Computed values

Formula, Space group, Case, Functional, Remark, Result
"m-ZrO2 (001) slab in vacuum (P21/c, 6 cation layers)", -, "2×1 lateral cell (54 Å²), no adsorbates, 1 substitutional Ti at Zr sites, dopants in the film centre", r2SCAN on r2SCAN+rVV10 geometries, not checked against measurements, solution energy (taking up rutile TiO2 and giving off monoclinic ZrO2) 0.254 eV per Ti; magnitude of the change on doping in the vacuum-level step 0.06 eV
amorphous InGaZnO4 of low density (4.75 g/cm³), -, "Ga atom (neighbours O at 1.89, 1.89 and 1.91 Å; H at 1.56 Å; nearest metal Ga at 2.78 Å; 1.56 Å from the defect) at an O vacancy holding one H (charge 0; as H on metal; the missing O was bonded to 1 Ga and 2 Zn; nearest metals Ga at 1.7 Å, Zn at 2.8 Å, Zn at 2.8 Å, In at 3.0 Å and In at 3.6 Å)", r2SCAN, not checked against measurements; a learned potential made the glass; this method's Ga and In couplings were 30 to 70% too small in two measured radicals; the isotropic part lacks core polarization; this form is never the stable one in HSE06, isotropic ⁶⁹Ga hyperfine coupling 16.4 MHz; principal ⁶⁹Ga hyperfine value (smallest in size) 14.1 MHz; principal ⁶⁹Ga hyperfine value (middle in size) 14.4 MHz; principal ⁶⁹Ga hyperfine value (largest in size) 20.6 MHz
the reaction CH3CH(CH3)OH* → CH3C(CH3)OH* + H* on Ru(0001) precovered with 9.8 CO per nm², -, 1.02 nm² cell, RPBE//rev-vdW-DF2, "the barrier may be too high, as the path starts above the reactants' lowest state; the barrier may be too low, as DFT didn't follow the whole path; the reactant is unbound in this method, so this means little", activation barrier from the adsorbed reactant 1.35 eV
a-Ga-Zn-O (cation ratio Ga:Zn = 5:1), -, "Ga atom (with a share of the trapped electrons; neighbours O at 1.84, 1.90 and 1.91 Å; nearest metal Ga at 2.44 Å; 4.29 Å from the defect) at interstitial H (charge -1; as a hydroxyl; nearest metals Ga at 2.2 Å, Zn at 2.5 Å, Ga at 2.5 Å, Ga at 2.7 Å and Ga at 3.1 Å)", LAK on r2SCAN geometries, such values missed their lab check; a learned potential made the glass; metals trap two of the electrons; includes a lasting rearrangement of the glass, quadrupole coupling C_Q of ⁷¹Ga -27.5 MHz; field-gradient asymmetry η 0.04
"anatase TiO2(101), fluorinated, with 5.2 terminal F and 5.2 bridging F nm⁻²", -, "etch step *TiF + *O + HF(g) + H2O(g) → *TiF-F + *O-H + H2O(g), where F is shared with Ti (HF splitting its H-F bond over TiF and O, with H2O as the proton's relay), at a site with one Ti that starts bonded to O at 1.86, O at 1.93, O at 1.93, O at 1.96, O at 2.00 and F at 1.98 Å, 1.16 nm² cell", r2SCAN+rVV10, the saddle covers only a later part of the step, "change in the cell's outward dipole (at the transition state, from the surface before the step) 0.35 e Å"
"substitutionally Cl-doped w-CdSe (P6_3mc), Cl on 6.25% of the Se sites, 1.1×10²¹ cm⁻³", -, "periodic impurity array (q = 0), undoped r2SCAN+rVV10 latt. params., w/o SOC", r2SCAN, the same calculation in HSE06 missed its lab check, Fermi level above the valence band edge 2.436 eV; rise of the absorption edge 1.374 eV; optical effective mass of the electrons 0.479 m_e; unscreened plasma energy 1.78 eV
amorphous SiO2 with one OH group per six Si atoms (Si36O75H6 model), -, "reaction Si-O + CH3OH → Si-OCH3 + H-O of one molecule with one Si-O bond, typical-bond average, N = 3", PBE0-D3(BJ) on r2SCAN+rVV10 geometries, the same calculation in r2SCAN+rVV10 missed its lab check on reaction energies; the glass is a bond-switching model; at some sites it includes a lasting rearrangement of the glass, "reaction energy (from the free gas and the empty glass, negative if favourable) 0.75 eV"
wurtzite AlN, P63mc, "C on N's site next to O on N's site, charge +1, spin 1/2, about C1 symmetry, nucleus: O with 4 Al at 1.93 to 1.96 Å, part of the defect, 3.13 Å from the atom with the most spin", r2SCAN on HSE06 geometries, -, net spin on the atom (in its Voronoi cell) -0.002 electrons
"CH3(ads) on (Al,Co)-terminated CoAl(110) with CH2CHCH2(ads) already present at 3.3 nm⁻²", -, periodic surface cell of 0.91 square nanometres, rev-vdW-DF2, -, shortest bond from adsorbate C to surface Co 2.19 Å; shortest bond from adsorbate C to surface Al 2.20 Å; longest C-H bond length within the adsorbate 1.13 Å
reaction Rh(EtCp)(CO)2* → Rh(cyclo[C(CHCH3)CHCHCHCH])(CO)2* + H* on Rh(111) precovered with 10.2 O per nm², -, periodic surface cell of 1.57 square nanometres, optB88-vdW//rev-vdW-DF2, "the same calculation in rev-vdW-DF2 missed its lab check on clean surfaces' barriers; the barrier may be far too high, as the path may not begin at the reactant's lowest pose", "activation barrier from the adsorbed reactant 1.49 eV; energy of the transition state relative to the gas-phase reactant -1.02 eV; energy of the transition state less that on the clean surface, both relative to the gas 1.78 eV"
Al_Ga defect near the interface between amorphous Al2O3 and the amorphous InGa3Zn2O8 beneath it, -, "1.1 Å from interface 1 in a-InGa3Zn2O8, coordinated by 4 O", HISS, one site in one model; shallow levels aren't counted; includes a wider rearrangement of the stack, stable charge across the gap of amorphous InGa3Zn2O8 0.00 e
β-gallium oxide, C2/m, "substitutional C on the O site complexed with a vacancy on the O sublattice (C(O)–V(O)), at O sites with 3 Ga neighbors (average 1.91 Å) and 4 Ga neighbors (average 2.01 Å), spin moment 1 μB in the -1 charge state and 0 μB in the -2 charge state, with the -2 charge state in a metastable structure", HISS, one charge is never the lowest (negative U); such values missed their lab check, vertical photoionization energy (electron release from charge -2) 1.96 eV
V_Ge near the pseudomorphic Ge/Si(001) interface, -, "8.0 Å into the Ge from interface 1, at a site bonded to 4 Ge", HSE06, one site in one model; this method missed its lab check, isotropic Ge-73 hyperfine coupling of the atom with the most spin (charge state -1) -217.5 MHz
monoclinic hafnium oxide, -, "substitutional La on the Hf site complexed with an interstitial Cu atom (La(Hf)–Cu(i)), global-minimum configuration found for each charge state", DD-r2SCAN, not checked against measurements, transition level above valence band (+1/0) 3.23 eV; pressure coefficient of the transition level's height above the valence band (+1/0) -20 meV/GPa; pressure coefficient of the transition level's depth below the conduction band (+1/0) 28 meV/GPa
quartz (silica), P3221, "substitutional S on the O site complexed with an interstitial F atom (S(O)–F(i)), global-minimum configuration found for each charge state", r2SCAN, not checked against measurements, transition level above valence band (0/-1) 2.87 eV; pressure coefficient of the transition level's height above the valence band (0/-1) 3 meV/GPa; pressure coefficient of the transition level's depth below the conduction band (0/-1) 90 meV/GPa
hydroxyl-terminated α-Al2O3(0001) at a bridging OH coverage of 15.3 nm⁻², -, "O atom (in CH3AlClO3; bonded to O and Al; accepting an H bond from O) of the adsorbed product of the step O-AlMeCl* + O3 → O-AlCl(OOOMe)* (earlier: AlMe2Cl monomer binds at O-H and loses Me as CH4), surface concentration Γ = 0.73 nm⁻²", r2SCAN on r2SCAN+rVV10 geometries, "the product may have lower forms; less sure, as electrons probably drifted into a level that the hole pulls down", "Bader charge of O (with the core hole, counting its charge) -0.38 e; adsorbate's gain of Bader electrons with the core hole (which overstates the charge transfer) 0.16"
bixbyite In2O3, Ia-3, "Hf on In's site next to interstitial O, charge 0, spin 1/2, on the In site with 6 O at a mean 2.19 Å, about C1 symmetry, nucleus: In with 6 O at 2.10 to 2.23 Å, 2.1 Å from the atom with the most spin", PBEsol on HSE06 geometries, this charge is never the stable one; the isotropic part lacks core polarization, isotropic ¹¹⁵In hyperfine coupling a -49.9 MHz; axial ¹¹⁵In hyperfine coupling b (A∥ = a + 2b) -0.79 MHz
alpha-beryllium oxide, -, "diffusion of the S(O)-V(O) complex, path: the lowest for long-range travel within one plane, charge +2", r2SCAN, a rival form or path lies close; not checked against measurements, lowest principal value of the saddle's elastic dipole less the ground state's orientation average (positive if it expands the crystal) -8.6 eV; middle principal value of the saddle's elastic dipole less the ground state's orientation average (positive if it expands the crystal) 1.8 eV; highest principal value of the saddle's elastic dipole less the ground state's orientation average (positive if it expands the crystal) 11.4 eV
gaseous TaFCl3, -, name: trichlorofluorotantalum, G0W0@ωB97X-D3(BJ)//ωB97X-D3(BJ), not checked against measurements, "binding energy of occupied level 1 (counted from the highest, with levels of like energy grouped) 7.8 eV; binding energy of occupied level 2 (counted from the highest, with levels of like energy grouped) 12.1 eV; binding energy of occupied level 3 (counted from the highest, with levels of like energy grouped) 12.5 eV; binding energy of occupied level 4 (counted from the highest, with levels of like energy grouped) 13.0 eV; binding energy of occupied level 5 (counted from the highest, with levels of like energy grouped) 13.3 eV; binding energy of occupied level 6 (counted from the highest, with levels of like energy grouped) 13.7 eV"
surface reaction W(CH3)Cl5_ads → WCl5_ads + CH3_ads over W(110), -, -, r2SCAN+rVV10//rev-vdW-DF2, this method puts whole depositions too far uphill, reaction energy (each species adsorbed separately) -3.54 eV
niobium trialuminide (NbAl3), I4/mmm, one P atom captured by the Nb monovacancy, RPBE on rescaled r2SCAN geometries, not checked against measurements, log10 of the vacancies per host atom needed to trap half of the P (100 °C) -48.8; log10 of the vacancies per host atom needed to trap half of the P (400 °C) -27.2; log10 of the vacancies per host atom needed to trap half of the P (800 °C) -17.2
(001)-oriented polar orthorhombic Hf0.5Zr0.5O2 (space group Pca2_1) between short-circuited (110)-oriented molybdenum electrodes, -, "8 cation planes thick, ordered alloy, bcc Mo strained to fit the film, abrupt single-domain model, polarization counted from cubic fluorite, with 1/2 O removed and 1/2 F added for each outermost cation at its top interface, at the top electrode", RPBE on r2SCAN+rVV10 geometries, the same calculation in r2SCAN+rVV10 missed its lab check; includes any change in the interface's bonding, change in the electron barrier on polarization switching (pointing away from the electrode minus toward it) -0.14 eV
alpha-quartz GeO2, P3121, "N on O's site next to N on O's site, charge +1, C1 symmetry, local vibrational mode: the highest of 5, mainly a stretch of N-N", r2SCAN, "its lab check passed, but had no case like this", isotope shift of the harmonic wavenumber (¹⁵N in place of ¹⁴N at both of the defect's N) -38.7 cm-1
transition state for diffusion of O into the Si-terminated hexagonal MoSi2(10-11) surface, -, "oxygen coverage 1.4 nm⁻², connecting the most favorable sites on the surface and at most 2.15 Å beneath it", rev-vdW-DF2, the saddle leads to a state with a displaced host atom, vibrational frequency of O in the fixed host (lower of two modes across the path) 250 cm⁻¹; vibrational frequency of O in the fixed host (higher of two modes across the path) 457 cm⁻¹